Computed values

## amorphous Ga-Zn oxide (Ga:Zn = 1:2), O atom (bonded to 1 Ga and 3 Zn; 3.18 Å from the defect) at an O vacancy (charge 0; the missing O was bonded to 1 Ga and 3 Zn; nearest metals Zn at 1.6 Å, Zn at 1.7 Å, Ga at 1.8 Å, Zn at 2.3 Å and Zn at 3.5 Å)
r²SCAN results
remark: such values missed their lab check; a learned potential made the glass
nuclear quadrupole coupling constant C_Q of ¹⁷O: -3.32 MHz
η_Q: 0.46

## amorphous indium-gallium oxide (2:1 In:Ga), O atom (bonded to 1 In and 2 Ga at 1.84 to 2.07 Å), defect-free, quenched sample 6
HSE06 on r2SCAN geometries results
remark: such values missed their lab check; a learned potential made the glass
nuclear quadrupole coupling constant C_Q of ¹⁷O: 4.23 MHz

## α-AlF3(01-12) with one added AlF3 unit, reaction Al(acnac)3* → Al(acnac)3(g) (acnac = 4-iminopent-2-en-2-olate) at the added Al atom (originally bonded to 5 F), 1.92 nm² cell
r2SCAN+rVV10 results
remark: not checked against measurements; a state may be metastable; crowded by its periodic images
E_des(etch product): 4.46 eV

## bare, unpassivated (100) TiN, surface Ti atom (bonded to H and 5 N; 0.1 Å above the adsorbate-free surface's top heavy atom) beside the adsorbed product of the step MeOH → OMe* + H* (MeOH dissociates at a bond to H), coverage 0.86 per nm²
r2SCAN ΔSCF on r2SCAN+rVV10 geometries results
remark: its lab check passed, but had no case like this; the program warned about the relaxation's electronic state; its calibration, in a metal, may not carry over; the product may have lower forms
E_B(Ti 2p3/2) (E_F = 0, calibrated to one experimental line): 455.04 eV

## N on O's site near the interface of amorphous SiO2 on amorphous InGaZnO4, 3.0 Å into the amorphous InGaZnO4 from interface 1, at a site bonded to 1 Ga + 1 In + 2 Zn
HSE06 results
remark: one site in one model
net spin polarization N↑ − N↓ in charge state +2: 1 μ_B
nearest-neighbor distance of the N atom, to O, charge state +2: 1.343 Å
IAO partial charge on N (charge state +2): -0.28 e
highest Hirshfeld atomic spin density, on N, q = +2: 0.65 μ_B

## α-cristobalite SiO2(101) at 4.9 NH2/nm², etch step (*O)2SiF2 + HF(g) + H2O(g) → (*O)SiF3 + *OH + H2O(g) (HF breaking the Si-O back bond, with H2O as the proton's relay; once the site has reacted with 1 HF), 1.63 nm² cell
transition-state theory on HSE06-D3(BJ)//r2SCAN+rVV10 with a ωB97M-V cluster correction results
remark: r2SCAN+rVV10 missed its lab check on barriers; the surface is metastable, as it has a lower form
common logarithm of the rate coefficient in s⁻¹ for crossing the barrier from the adsorbed state at 25 °C: -9.6
common logarithm of the rate coefficient in s⁻¹ for crossing the barrier from the adsorbed state at 250 °C: -0.8
common logarithm of the rate coefficient in s⁻¹ for crossing the barrier from the adsorbed state at 600 °C: 3.8

## single Mg adatom on the uncovered anatase TiO2(101) surface
rev-vdW-DF2 results
remark: the same calculation in r2SCAN+rVV10 missed its lab check on barriers; the adatom is metastable, as it's lower once it enters or rearranges the surface; it may sink or react before it hops; it lies within the top layers, so is no ordinary adatom
hopping diffusion barrier E_hop along the lowest-barrier direction: 1.617 eV
ΔE_hop, second easiest direction: 2.369 eV

## gaseous CF3CH2CF3, name: 1,1,1,3,3,3-hexafluoropropane
binary-encounter-Bethe (BEB) theory on G0W0 levels//ωB97X-D3(BJ) results
remark: not checked against measurements
peak position of the electron-impact ionization cross section: 115 eV

## amorphous In-Zn oxide (In:Zn = 2:1), O atom (bonded to 3 In and 1 Zn at 2.09 to 2.38 Å), defect-free, quenched sample 7
r²SCAN results
remark: such values missed their lab check; a learned potential made the glass
nuclear quadrupole coupling constant C_Q of ¹⁷O: 3.83 MHz
η_Q: 0.55

## bare 4H-SiC(11-20), Cl atom (bonded to Hf, and to Si of the surface; one of 2 alike) of intact adsorbed HfCl4, coverage 0.93 per nm²
HSE06 ΔSCF on r2SCAN+rVV10 geometries results
remark: its lab check passed, but had no case like this
Cl 2p3/2 core ionization energy (relative to the vacuum level of the surface with no adsorbate, calibrated using one experimental peak): 205.29 eV

## HfSSe-on-HfSe2 bilayer, with the HfSSe layer ordered S-Hf-Se upward, going from AbC AcB to AbC BaC stacking by sliding, sites lettered from the bottom, anions in capitals, strained to a common lattice
LDA results
remark: not checked against measurements; rough, as the gap is nearly or fully closed; the LDA lacks long-range dispersion
work of separation of the AbC BaC stacked bilayer: 10.89 meV/Å^2

## MgCl2 surface with (10-14) orientation, reaction Mg(dmae)* + Cl* → Mg vacancy + MgCl(dmae)(g) (dmae = 2-dimethylaminoethoxide) at a top Mg atom (originally bonded to 5 Cl), 1.56 nm² cell
HSE06-D3(BJ)//r2SCAN+rVV10 results
remark: not checked against measurements
E_des(etch product): 4.10 eV

## amorphous indium-zinc oxide (1:1 In:Zn), metal atom (of those within 4 Å) whose 1s level changes most at an O vacancy (charge +2)
r2SCAN ΔSCF results
remark: not checked against measurements; a learned potential made the glass; some sites aren't minima in HSE06; some sites include a lasting rearrangement of the glass
In 3d ΔBE spread (1σ over the 15 selected sites that are In): 0.27 eV

## *(CH3)3CNH2 → *CH3C(CH2)(CH3)NH2 + *H on N(CH3)2*-precovered Mo(110), 3.6 N(CH3)2* nm⁻², 1.12 nm² cell
harmonic transition-state theory on RPBE//rev-vdW-DF2 results
remark: the layer rearranges into a higher form than its reference, and a lower one may exist; may be too fast, as any rise to the separated fragments isn't counted
log10 of the unblocked reaction probability per gas-surface encounter at 300 °C (no blocking by the layer): -27.5

## Hf solute atom at the Σ3 (112) symmetric tilt grain boundary about [1-10] in fcc Cu, one solute atom per 0.63 nm²
RPBE results
remark: only its sign in r2SCAN was checked against measurements
Rice-Wang change in work of separation per solute atom, solute at its most stable site on either fracture surface (negative if embrittling): 0.42 eV

## HfF4(100) with a single HfF4 unit added, reaction Hf(Me2amd)* + F* + H(Me2amd)(g) → Hf(Me2amd)2* + HF(g) (Me2amd = N,N'-dimethylacetamidinate) at the added Hf atom (originally bonded to 6 F), 1.52 nm² cell
r2SCAN+rVV10 results
remark: not checked against measurements
reaction energy of ligand uptake: 0.00 eV

## a shorted capacitor of polar (Pca21) Hf0.5Zr0.5O2 (001) between O-ended RuO2(100) electrodes, 8 cation planes thick, ordered alloy, rutile RuO2 strained to fit the film, abrupt single-domain model, polarization counted from cubic fluorite, with 1/2 O added and 1/2 H added for each outermost cation at its top interface, at the bottom electrode
TASK on r2SCAN+rVV10 geometries results
remark: the same calculation in r2SCAN+rVV10 missed its lab check; sensitive to spin; includes any change in the interface's bonding
ΔΦ_B for electrons (P away from electrode − P toward electrode): 1.69 eV

## antipolar orthorhombic (Pbca) Hf0.5Zr0.5O2 co-doped with 6.25 cat.% Al and 6.25 cat.% Ta, clamped to the polar phase's (001) plane at -2% biaxial strain, in its own lowest orientation, one quasi-random Hf14Zr14Al2Ta2O64 cell
r²SCAN results
remark: not checked against measurements
total energy relative to the ferroelectric orthorhombic (Pca2_1) film: -3.4 meV per formula unit

## bare Rh(111) surface, Cl atom (bonded to Mo, and to Rh of the surface; one of 2 alike) of intact adsorbed MoCl5, coverage 1.01 per nm²
r2SCAN ΔSCF on r2SCAN+rVV10 geometries results
remark: its lab check passed, but had no case like this; includes a rearrangement of the slab
E_B(Cl 2p3/2) (E_F = 0, calibrated to one experimental line): 198.40 eV

## zinc-blende GaP in F-43m, Sc on Ga's site, charge 0, atom: P with 3 Ga at 2.35 Å and 1 Sc at 2.51 Å, 2.5 Å from the defect
r²SCAN results
QTAIM atomic charge of P in the ground state: -1.03 e
change in P Bader charge relative to the perfect crystal: -0.23 e

## wurtzite BeO, point defect B_Be, charge -1, Cs symmetry
r²SCAN results
⟨d(B–O)⟩ over 3 O neighbors of the defect B: 1.541 Å
total spin magnetic moment: 0 μ_B

## the reaction N2H4* → NH2NH* + H* on Ru(10-15) precovered with 2.2 tmm per nm², 1.35 nm² cell, tmm: trimethylenemethane
harmonic transition-state theory on rev-vdW-DF2 results
remark: this method missed its lab check on clean surfaces' barriers; the layer rearranges into a lower form than its reference; the layer has a lower arrangement that the search missed; counts from the reactant's rearranged layer; the search may have missed a lower arrangement of the layer
200 °C forward rate constant, log10(k/s⁻¹): 9.0
300 °C forward rate constant, log10(k/s⁻¹): 9.8
400 °C forward rate constant, log10(k/s⁻¹): 10.3
lg(k_rev/s⁻¹) at 300 °C, site-normalised, unit coverages: 4.6

## reaction 1/2 [ScI3]2(g) + 5/2 SiH3N(CH3)2(g) → ScSi(s) + 5/2 CH3NCH2(g) + 3/2 SiI2(g) + 5 H2(g)
optB88-vdW//rev-vdW-DF2 results
remark: this method missed its lab check, putting depositions too far uphill
reaction energy (electronic): 6.84 eV
free energy change of the reaction at 200 °C, 1 bar of each gas: 2.50 eV
free energy change of the reaction at 300 °C, 1 bar of each gas: 1.73 eV
free energy change of the reaction at 400 °C, 1 bar of each gas: 0.96 eV

## monoclinic ZrO2, Nb_Zr-V_O associate, charge -2, spin 1/2, on the O site with 4 Zr at a mean 2.21 Å, about C1 symmetry, nucleus: O with 3 Zr at 2.04 to 2.17 Å, 3.55 Å from the atom with the most spin
PBEsol on HSE06 geometries results
remark: the sign means little, as η is near 1
nuclear quadrupole coupling constant of ¹⁷O: 0.57 MHz

## anatase TiO2 (I41/amd) doped with W on 3.12% of the Ti sites (9.1×10²⁰ cm⁻³), periodic array of neutral dopants, at the undoped r2SCAN lattice, no spin-orbit coupling
TASK on r2SCAN geometries results
remark: not checked against measurements
number of free electrons per dopant atom: 2

## amorphous Ga-Zn oxide (Ga:Zn = 1:5), O atom (neighbours Zn at 1.95 Å (which has 4 O), Zn at 1.96 Å (3 O), Zn at 2.00 Å (3 O), Zn at 2.02 Å (4 O); 2.86 Å from the defect) at an O vacancy holding one H (charge 0; as H on metal; the missing O was bonded to 5 Zn; nearest metals Zn at 2.0 Å, Zn at 2.2 Å, Zn at 2.2 Å, Zn at 2.4 Å and Zn at 2.5 Å)
HSE06 on r2SCAN geometries results
remark: a learned potential made the glass; it may ionize in a larger cell; this form is never the stable one in HSE06
atomic s spin population ρ_s in the PAW sphere: 0.010 electrons
atomic p spin population (PAW sphere): 0.029 electrons

## wurtzite AlN, Sc_Al-H_i associate, net spin 1 μB at charge 0 and 0 μB at charge -1
HSE06 results
remark: one charge is never the lowest (negative U)
mass-weighted atomic displacement between the relaxed 0 and -1 charge states: 1.43 amu^½ Å
max. atomic displacement, 0/-1: 0.27 Å

## Si(111), with one OH on each top Si atom, ordered monolayer of the aminosilane C12H29NSi (O-H* + R-SiMe2(NMe2) → O-SiMe2R* + HNMe2, R = octyl), 3.13 molecules per nm², 2 per cell
optB88-vdW on rev-vdW-DF2 geometries results
remark: not checked against measurements; includes a rearrangement of the surface
average reaction energy per adsorbate (uncoated surface and gas as reference, negative = favourable): -1.24 eV

## the first transition state in the aqueous cleavage of the In-O bond of In(OH)F(H2O)-OIn(OH)2(H2O) (a cluster model of In2O3) by HF, 3 further explicit waters, etchant at 1 mol/L, a path on which the metal first binds the new group; at this point: In-F forms
ωB97M-V/SMD//B3LYP-D4 results
Wiberg bond order (WBO) of the forming indium–fluorine bond: 0.18

## the reaction Si3H8* → SiH3SiH2* + SiH3* on Si-terminated tetragonal MoSi2(112) precovered with 4.0 N(CH3)2 per nm², 1.24 nm² cell
optB88-vdW//rev-vdW-DF2 results
remark: not checked against measurements; an adsorbed state may be short-lived
reaction energy with each species adsorbed separately: -0.31 eV

## Si3≡Si• dangling bond near the HfO2/Si(001) interface, 0.7 Å into the Si from interface 2, the lower (001) face of Si against HfO2, total charge 0, reaction: Si-H → H in one of that atom's back bonds
HSE06 results
remark: one path at one site in one model; this method missed its lab check
forward activation energy: 1.29 eV

## beta-Si3N4, P_Si-O_i associate, net spin 1 μB at charge 0 and 0 μB at charge -1
HISS results
remark: it has rearranged away from the named sites
mass-weighted atomic displacement between the relaxed 0 and -1 charge states: 1.10 amu^½ Å
max. atomic displacement, 0/-1: 0.12 Å